Simulation summary

BaSrAgCuO4 (Pmmm), +3.6% shear strain between [100] and [001] by MGGAC → mean density of states in a window of roughly ±0.2 eV centred on EF 0.153 states/eV per atom
SrAuAs (P6̄m2, hexagonal) by vdW-DF → mean density of states in a window of roughly ±0.2 eV centred on EF 0.122 states/eV per atom, isotropic shear modulus μ (Hill approximation) 24.69 GPa, E_Hill 63.74 GPa, stiffness matrix element C11 107.5 GPa, stiffness matrix element C12 54.63 GPa, stiffness matrix element C13 15.93 GPa
MgSc₃S (Cmcm, orthorhombic) by PBEsol → mean density of states in a window of roughly ±0.2 eV centred on EF 0.869 states/eV per atom
NbZnCd₂In₃ (C2/m, monoclinic) by PBEsol → mean density of states in a window of roughly ±0.2 eV centred on EF 0.262 states/eV per atom
TaGe (F4̄3m, cubic) by LDA → mean density of states in a window of roughly ±0.2 eV centred on EF 0.829 states/eV per atom, average vF 3.847 10⁵ m/s
ordered Pd₄Se₀.₅S₀.₅ (P4̄, tetragonal) by WC → mean density of states in a window of roughly ±0.2 eV centred on EF 0.509 states/eV per atom
CuNiSn (P6̄2m, hexagonal), on the lattice of PdNiSn by r2SCAN+rVV10 → mean density of states in a window of roughly ±0.2 eV centred on EF 0.516 states/eV per atom
ZrTiZnGa (I-4m2) by LDA → mean density of states in a window of roughly ±0.2 eV centred on EF 0.753 states/eV per atom, average vF 3.391 10⁵ m/s
NiAs-type BeTe by SCAN → mean density of states in a window of roughly ±0.2 eV centred on EF 0.147 states/eV per atom
Ti₃ZrBi₂P₂ (P3m1, trigonal) by PBEsol → mean density of states in a window of roughly ±0.2 eV centred on EF 0.400 states/eV per atom, isotropic shear modulus μ (Hill approximation) 65.56 GPa, E_Hill 165.2 GPa, stiffness matrix element C11 175.7 GPa, stiffness matrix element C12 77.23 GPa, stiffness matrix element C13 87.35 GPa
Ba₂PdCu₃Ga₄ (P4̄m2, tetragonal) by MS1 → mean density of states in a window of roughly ±0.2 eV centred on EF 0.461 states/eV per atom
Pu (Fddd, orthorhombic) by TASK → mean density of states in a window of roughly ±0.2 eV centred on EF 1.916 states/eV per atom, average vF 2.669 10⁵ m/s
WTa₂VC₃ (R3m, rhombohedral) by optB88-vdW → mean density of states in a window of roughly ±0.2 eV centred on EF 0.429 states/eV per atom
CoIr₃Ge₂ (P6̄m2, hexagonal) by PBEsol → mean density of states in a window of roughly ±0.2 eV centred on EF 0.616 states/eV per atom
MgY₂Ag (P4/mmm, tetragonal) by r²SCAN → mean density of states in a window of roughly ±0.2 eV centred on EF 0.900 states/eV per atom, average vF 3.108 10⁵ m/s
HfNbSe₂Te₂ (C2/m, monoclinic), +0.5% biaxial strain in the (100) plane by rev-vdW-DF2 → mean density of states in a window of roughly ±0.2 eV centred on EF 0.502 states/eV per atom, strain-induced change in total energy 0.394 meV per atom, average in-plane stress (σxx + σyy)/2 (tensile > 0) 0.549 GPa
HfTa₄Mo (Amm2, orthorhombic), on the lattice of Ta4NbMo by TM → mean density of states in a window of roughly ±0.2 eV centred on EF 1.286 states/eV per atom
V₃Ga (P6₃/mmc, hexagonal), on the lattice of V3Sn by r²SCAN → mean density of states in a window of roughly ±0.2 eV centred on EF 0.903 states/eV per atom, spin polarization around the Fermi energy -12.10 %, max. atomic spin moment ms 0.669 Bohr magnetons
Sn₂ZrSe₅Te (P3m1, trigonal) by HSE06 → mean density of states in a window of roughly ±0.2 eV centred on EF 0.090 states/eV per atom
Nb₃Te₂ (I4/mmm, tetragonal), +0.75% uniaxial strain along [110] by rev-vdW-DF2 → mean density of states in a window of roughly ±0.2 eV centred on EF 0.509 states/eV per atom, strain-induced change in total energy 0.695 meV per atom, uniaxial stress σ (positive in tension) 1.432 GPa
Au₄CuIn (F4̄3m, cubic) by LDA (VWN) → mean density of states in a window of roughly ±0.2 eV centred on EF 0.386 states/eV per atom
C2GeSi (R3m), at 8 GPa by GFN1-xTB (tight binding) → mean density of states in a window of roughly ±0.2 eV centred on EF 0.329 states/eV per atom
Fe₂CoNi (P4/mmm, tetragonal), -4.5% biaxial strain in the (110) plane by LDA → mean density of states in a window of roughly ±0.2 eV centred on EF 1.003 states/eV per atom, average vF 2.686 10⁵ m/s, spin polarization around the Fermi energy -72.81 %, max. atomic spin moment ms 2.715 Bohr magnetons
Hf₃Cu (P4/mmm, tetragonal) by PBEsol → mean density of states in a window of roughly ±0.2 eV centred on EF 0.831 states/eV per atom, average vF 2.926 10⁵ m/s, isotropic shear modulus μ (Hill approximation) 53.41 GPa, E_Hill 140.1 GPa, Voigt-Reuss-Hill Poisson ratio ν_VRH 0.312, longitudinal sound velocity vl (polycrystalline) 3.849 km s⁻¹
Ni2B (I4/mcm), -0.5% uniaxial strain along [001] by HSE06 → mean density of states in a window of roughly ±0.2 eV centred on EF 0.372 states/eV per atom
W (Pm3̄n, cubic) by r2SCAN+SOC → mean density of states in a window of roughly ±0.2 eV centred on EF 0.313 states/eV per atom
Ni₃In₂Se₂ shandite, +2% biaxial strain in the (0001) plane by PBEsol → mean density of states in a window of roughly ±0.2 eV centred on EF 0.558 states/eV per atom, strain-induced change in total energy 5.810 meV per atom, average in-plane stress (σxx + σyy)/2 (tensile > 0) 2.747 GPa
WMoIrCu (Pmm2) by PBEsol → mean density of states in a window of roughly ±0.2 eV centred on EF 0.673 states/eV per atom, average vF 4.091 10⁵ m/s
La₂FeGaC (P4/mmm, tetragonal) by r2SCAN+rVV10 → mean density of states in a window of roughly ±0.2 eV centred on EF 0.764 states/eV per atom, spin polarization around the Fermi energy -17.88 %, max. atomic spin moment ms 1.795 Bohr magnetons
Zr2SiGe3 (C2) by OFR2 → mean density of states in a window of roughly ±0.2 eV centred on EF 0.334 states/eV per atom
L12 TiCo3 (Pm-3m), -0.75% uniaxial strain along [111] by TASK (remark: doubtful) → mean density of states in a window of roughly ±0.2 eV centred on EF 0.776 states/eV per atom, average vF 2.987 10⁵ m/s, spin polarization around the Fermi energy -91.18 %, max. atomic spin moment ms 1.262 Bohr magnetons
CTe₂ (Cmce, orthorhombic), at 3 GPa by PBEsol+D3 → mean density of states in a window of roughly ±0.2 eV centred on EF 0.117 states/eV per atom